DFT results

beta-silicon nitride (P6$_{3}$/m, no. 176), nearest-neighbor H$_{i}$–C$_{N}$ pair, charge 0, Cs symmetry, local vibrational mode: the highest of 2, mainly a stretch of C-H; r2SCAN; KE(defect H)/KE(mode) 0.93; KE(defect C)/KE(mode) 0.07; angle between the c axis and the displacement of the defect H atom 90 degrees
B20 PdGa, r2SCAN-optimized geometry; PBEsol + Boltzmann transport with a constant mean free path (remark: the same calculation in r2SCAN missed its lab check); ordinary R$_{H}$ (295 K, B → 0) 6.29 ×10⁻¹⁰ m³/C
amorphous HfO2 between TiN(001) electrodes with 5.2 more O per nm², C on O's site (in the electrode's outer plane; nearest its centre are C at 0.0 Å, N at 1.4 Å and Ti at 2.1 Å) in a stack; PBEsol on r2SCAN geometries (remark: atoms' shifts narrowly missed their lab check; one small model of the interface; the stack has a lower, rebuilt form; includes a wider rearrangement of the stack; atoms move off their sites); defect-induced initial-state N 1s core-level shift for one atom 3.1 Å from the defect center -0.06 eV
monoclinic zirconia, Gd$_{Zr}$ center; HSE06 (remark: this charge state isn't settled); d$_{min}$(Gd–O), q = +1 2.20 Å; magnitude of the Gd displacement from its lattice site for defect charge +1 0.18 Å; d$_{min}$(Gd–O), q = -1 2.21 Å; magnitude of the Gd displacement from its lattice site for defect charge -1 0.05 Å
amorphous Ga-Zn oxide (Ga:Zn = 1:5), Zn atom (bonded to 4 O at 1.94 to 2.15 Å), defect-free, quenched sample 1; r2SCAN with semicore states (remark: such values missed their lab check; a learned potential made the glass); ⁶⁷Zn C_Q 21.8 MHz
MoO$_{2}$(NH$_{3}$)Br* on the Mo/N-terminated β-Mo$_{2}$N(001) surface; r2SCAN+rVV10//rev-vdW-DF2 (remark: the same calculation in rev-vdW-DF2 missed its lab check); ΔE$_{f}$ (vs. Mo(s), HBr(g), NH$_{3}$(g), H$_{2}$O(g), H$_{2}$(g)) -5.27 eV
the (11-27)[1-100] symmetric tilt grain boundary in hcp Re; RPBE (remark: the same calculation in r2SCAN missed its lab check; may depend on the cell's size); specific grain boundary energy 1.592 J m⁻²
(0001) face of ruthenium with 25% of its hcp hollows filled by oxygen in a 2×2 superstructure, F atom (in FN; bonded to N) of reacted NF3 (split into FN (on Ru) and 2 × F (on Ru)), surface coverage 0.99 nm⁻²; r2SCAN ΔSCF on r2SCAN+rVV10 geometries (remark: its lab check passed, but had no case like this; other products may be lower); F 1s core-level binding energy (CLBE, Fermi-level reference, aligned to one measured peak) 684.14 eV